Simulation summary

We ran HSE06 on MgHg4Te5 (I-4) and found that its computed least direct gap is 0.63 eV.
We ran r²SCAN on Cu<sub>2</sub>Sn (P6<sub>3</sub>/mmc) and found that its width of the hyperbolic range of photon energy is 0.00 eV, its chroma C* is 5, its lightness L* is 91, its redness a* is 1, its yellowness b* is 4 and its least plasma energy over polarisations is 6.31 eV.